First-principles data

An O atom (bonded to 2 In, 1 Ga and 1 Zn at 1.91 to 2.55 Å) in low-density non-crystalline InGaZnO4 (mass density 5.53 g/cm³) (defect-free, quenched sample 1) was studied in LAK on r²SCAN geometries (remark: such values missed their lab check; a learned potential made the glass), where its ¹⁷O NMR quadrupolar coupling parameter C_Q equals 2.62 MHz.